CH3CCHCCH3(ads) → CH3CCHCCH2(ads) + H(ads) on RhAl(110) with mixed Al/Rh termination
functional: optB88-vdW//rev-vdW-DF2
remark: not checked against measurements
reaction energy relative to isolated adsorbed species, without coadsorbate interactions: -0.18 eV

methylated amorphous SiO2 (a model of SiOCH), with 2.8 Si-CH3 and 1.4 OH per nm², reaction [C2H3O2]* + Hf(NMe2)4 → NMe2* + [C2H3O2]Hf(NMe2)3 (Hf(NMe2)4 = tetrakis(dimethylamido)hafnium) at a full inhibitor layer of acetic acid (bound by AcOH + OH* → C2H3O2* + H2O; 0.7 per nm²), 1.45 nm² cell
functional: rev-vdW-DF2//r²SCAN+rVV10
remark: not checked against measurements; one patch of a glass that a learned potential made; the slab may have a lower form
ΔE_rxn (separated reactants → separated products): -0.80 eV

elementary step HCOOH* → COOH* + H* on CO-covered Rh(111) with 9.9 preadsorbed CO per nm², slab cell with a surface area of 1.01 nm²
functional: r²SCAN+rVV10//rev-vdW-DF2
remark: not checked against measurements; the slab's lower magnetic state isn't used
reaction energy relative to isolated adsorbed species, without coadsorbate interactions: 0.26 eV

P-doped silica glass (PSG, atomic P/Si = 1/8, Si32P4O74 supercell), reaction Si-O + H2O → Si-OH + H-O of one molecule with one Si-O bond, one 1.65 Å bond screened for low product energy, nearest neighbours 4 O for the attacked Si and 1 P plus 1 Si for the leaving O, whose bond angle is 130°
functional: PBE0-D3(BJ) on r²SCAN+rVV10 geometries
remark: the same calculation in r2SCAN+rVV10 missed its lab check on reaction energies; the glass is a bond-switching model
energy of the product minus that of the free molecule plus the empty glass: -0.82 eV

a-Ta2O5 with a surface OH coverage of 4.7 per nm², reaction C5H7O2* + H* → Hacac at a full inhibitor layer of acetylacetone (enol) (bound by Hacac + OH* → C5H7O2* + H2O; 3.1 per nm²), in-plane cell area 1.27 nm²
functional: rev-vdW-DF2//r²SCAN+rVV10
remark: r2SCAN+rVV10 missed its lab check on layers' densities and losses; one patch of a glass that a learned potential made; other bonds change too; the gaseous product is hardly bound there; the slab has a lower form
reaction energy ΔE, products in the adsorbed state: 1.08 eV

amorphous Si3N4 with 4.3 NH2 and 4.3 NH per nm², reaction [C2H3O2]* + MoF6 → F* + [C2H3O2]MoF5 at a full inhibitor layer of acetic acid (bound by AcOH + NH2* → C2H3O2* + NH3; 4.3 per nm²), less one molecule per cell,, 1.16 nm² cell
functional: optB88-vdW//r²SCAN+rVV10
remark: not checked against measurements; its edge-sharing tetrahedra may be unusually reactive; one patch of a glass that a learned potential made; the slab has a lower form
ΔE_rxn (separated reactants → separated products): 0.00 eV

the reaction SiClI3* → SiClI2* + I* on Si-terminated tetragonal MoSi2(112)
functional: rev-vdW-DF2
remark: not checked against measurements; an adsorbate has partly split
reaction energy relative to isolated adsorbed species, without coadsorbate interactions: -0.45 eV

clean (110) facet of W, reaction HfI4 → HfI3* + I* at a full inhibitor layer of trimethoxy(propyl)silane (bound by Si(nPr)(OMe)3 → SiC5H13O2* + CH2O* + ½ H2; 2.0 per nm²), in-plane cell area 1.48 nm²
functional: optB88-vdW//r²SCAN+rVV10
remark: not checked against measurements; the inhibitors move aside, over an unknown barrier
final-state energy with products adsorbed, relative to reactants at infinite separation: -1.16 eV

the reaction SiI3N(CH3)2* → N(CH3)2* + SiI3* on Si-terminated C54-TiSi2(111)
functional: RPBE//rev-vdW-DF2
remark: not checked against measurements
reaction energy relative to isolated adsorbed species, without coadsorbate interactions: -0.58 eV

step in which adsorbed CH2CH(O)CHCH and adsorbed O react to give adsorbed CH2CH(O)CHC and adsorbed OH on Ir(111)
functional: rev-vdW-DF2
remark: not checked against measurements
reaction energy relative to isolated adsorbed species, without coadsorbate interactions: -0.13 eV

a-TiO2 with a surface OH coverage of 4.1 per nm², reaction O-H* + Ru(EtCp)2 → O-Ru(EtCp)* + EtCpH (Ru(EtCp)2 = bis(ethylcyclopentadienyl)ruthenium) at a full inhibitor layer of 3-hexyne (bound by hexyne + H* → C6H11*; 2.7 per nm²), in-plane cell area 1.46 nm²
functional: HSE06-D3(BJ)//r²SCAN+rVV10
remark: not checked against measurements; one patch of a glass that a learned potential made; the separated products may be too high
ΔE_rxn (separated reactants → separated products): 2.36 eV

elementary step SiClF3* → SiClF2* + F* on the Si-terminated (011) surface of MnP-type RhSi (axes b < a < c)
functional: optB88-vdW//rev-vdW-DF2
remark: not checked against measurements
reaction energy relative to isolated adsorbed species, without coadsorbate interactions: -1.07 eV

NH3(ads) → NH2(ads) + H(ads) on Al-terminated Al3Ti(110)
functional: optB88-vdW//rev-vdW-DF2
remark: not checked against measurements
reaction energy relative to isolated adsorbed species, without coadsorbate interactions: -0.43 eV

reaction cyclo[CH(SiH2)CHCHCHCH]* → (Cp)* + SiH2* on Sc/Si-terminated ScSi(010) (axes c < a < b)
functional: RPBE//rev-vdW-DF2
remark: not checked against measurements; the program warned about an electronic state
reaction energy relative to isolated adsorbed species, without coadsorbate interactions: -0.93 eV

surface reaction SiCl* + H* → HCl* + Si* on the Ni(111) surface
functional: r²SCAN+rVV10//rev-vdW-DF2
remark: not checked against measurements
reaction energy relative to isolated adsorbed species, without coadsorbate interactions: 1.82 eV

Al(CH3)3Cl* dissociation into Al(CH3)2Cl* and CH3* on the Al/Ni-terminated NiAl(110) surface
functional: rev-vdW-DF2
remark: this method puts whole depositions too far uphill
reaction energy relative to isolated adsorbed species, without coadsorbate interactions: -0.54 eV

otherwise H-terminated Si0.5Ge0.5(001)-(2×1), coherently strained to Si (−2.0% strain), reaction Cl* + H* → HCl(g) (recombinative desorption) at neighbouring atoms of two dimers in one row (Si-Cl and Ge-H), in-plane supercell area 2.36 nm²
functional: r²SCAN+rVV10
remark: not checked against measurements; a state with two lone dangling bonds may have a lower, spin-polarized form; one random arrangement of the alloy
energy of reaction to the separated products: 2.93 eV

reaction Al(N(CH3)2)(dmap)* → Al(N(CH3)2)* + dmap* on Al-terminated θ-CuAl2(001), dmap: 1-dimethylamino-2-propoxide
functional: r²SCAN+rVV10//rev-vdW-DF2
remark: this method puts whole depositions too far uphill
reaction energy relative to isolated adsorbed species, without coadsorbate interactions: -0.02 eV

CH3NCH2(ads) → CH3NCH(ads) + H(ads) on Al-terminated Al3Ta(110)
functional: optB88-vdW//rev-vdW-DF2
remark: not checked against measurements
reaction energy relative to isolated adsorbed species, without coadsorbate interactions: 0.53 eV

SiClF3_ad → SiF3_ad + Cl_ad on IrSi (011) (Si-terminated, axes b < a < c)
functional: r²SCAN+rVV10//rev-vdW-DF2
remark: not checked against measurements
reaction energy relative to isolated adsorbed species, without coadsorbate interactions: -1.72 eV

otherwise clean Si(001)-2×1, with one Sn atom just under the site, reaction Cl* + H* → HCl(g) (recombinative desorption) at neighbouring atoms of two dimers in one row (Si-Cl and Si-H), 2.36 nm² cell
functional: r²SCAN+rVV10
remark: not checked against measurements
energy of reaction to the separated products: 2.65 eV

C2H2(ads) → CHC(ads) + H(ads) on Si-terminated Mo3Si(110)
functional: rev-vdW-DF2
remark: not checked against measurements
reaction energy relative to isolated adsorbed species, without coadsorbate interactions: 0.52 eV

reaction SiFI* → SiI* + F* on Si-terminated ZrSi2(021) (axes c < a < b)
functional: rev-vdW-DF2
remark: not checked against measurements
reaction energy relative to isolated adsorbed species, without coadsorbate interactions: -0.38 eV

a-Al2O3 with a surface OH coverage of 7.2 per nm², reaction O-[C4H12NSi]* + AlMe3 → O-AlMe2* + [C4H12NSi]Me (AlMe3 = trimethylaluminium) at a full inhibitor layer of bis(dimethylamino)dimethylsilane (bound by SiMe2(NMe2)2 + H* → SiC4H12N* + C2H7N; 1.8 per nm²), in-plane cell area 1.11 nm²
functional: HSE06-D3(BJ)//r²SCAN+rVV10
remark: not checked against measurements; one patch of a glass that a learned potential made; the slab has a lower form
final-state energy with products adsorbed, relative to reactants at infinite separation: -0.69 eV
ΔE_rxn (separated reactants → separated products): -0.05 eV

SiN(CH3)2(ads) → N(CH3)2(ads) + Si(ads) on the Mo(110) surface
functional: RPBE//rev-vdW-DF2
remark: not checked against measurements
reaction energy relative to isolated adsorbed species, without coadsorbate interactions: 0.21 eV

Al(CH3)3Cl_ads + RuCl(CO)3_ads → Ru(CH3)Cl(CO)3_ads + Al(CH3)2Cl_ads over Ru(0001)
functional: RPBE//rev-vdW-DF2
remark: this method puts whole depositions too far uphill; a bond is so stretched that an adsorbate may be little more than its pieces
reaction energy relative to isolated adsorbed species, without coadsorbate interactions: 0.80 eV

otherwise saturated Cl/Si(001)-(2×1) surface, reaction CH3* + H* → CH4(g) (recombinative desorption) at the two atoms of one dimer (Si-CH3 and Si-H), A_cell = 2.36 nm²
functional: HSE06-D3(BJ)//r²SCAN+rVV10
remark: not checked against measurements; the reference surface relaxed to a lower form
ΔE_rxn (to separated products): 2.12 eV
reaction energy (to the adsorbed products, before desorption): 1.88 eV
volatile by-product desorption energy: 0.25 eV

a-SiCN:H with 21 at.% H (modeled as Si46N32C26H28), reaction Si-N + NH3 → Si-NH2 + H-N of one molecule with one Si-N bond, lowest-lying among such bonds considered
functional: r²SCAN on r²SCAN+rVV10 geometries
remark: the same calculation in r2SCAN+rVV10 missed its lab check on reaction energies; the glass is a bond-switching model; this glass's gap and easiest reactions may be those of defects
energy of the product minus that of the free molecule plus the empty glass: -0.89 eV

the reaction cyclo[CH2CH2CH2CHCHCH]* → chd* + H* on Si-terminated tetragonal WSi2(112), chd: 1,3-cyclohexadiene
functional: r²SCAN+rVV10//rev-vdW-DF2
remark: not checked against measurements
reaction energy relative to isolated adsorbed species, without coadsorbate interactions: -0.55 eV

reaction Hacac* → acac* + H* on Al/Sc-terminated Al3Sc(111), Hacac: acetylacetone (enol), acac: acetylacetonate
functional: RPBE//rev-vdW-DF2
remark: not checked against measurements
reaction energy relative to isolated adsorbed species, without coadsorbate interactions: -1.24 eV

amorphous SrTiO3 network, reaction Ti-O + H2O → Ti-OH + H-O of one molecule with one Ti-O bond, single representative site, bond length 1.87 Å, nearest neighbors 4 O for the attacked Ti and 2 Ti and 2 Sr for the leaving O, whose other bonds lie at 89°, 91° and 136° to the breaking bond
functional: rev-vdW-DF2 on r²SCAN+rVV10 geometries
remark: the same calculation in r2SCAN+rVV10 missed its lab check on reaction energies; a learned potential made the glass; other bonds change too; the search is unsure in glasses with a metal
energy of the product minus that of the free molecule plus the empty glass: -0.15 eV

reaction Ni(tmeda)* → Ni* + tmeda* on Si-terminated NiSi2(111), tmeda: tetramethylethylenediamine
functional: rev-vdW-DF2
remark: this method puts whole depositions too far uphill
reaction energy relative to isolated adsorbed species, without coadsorbate interactions: 0.08 eV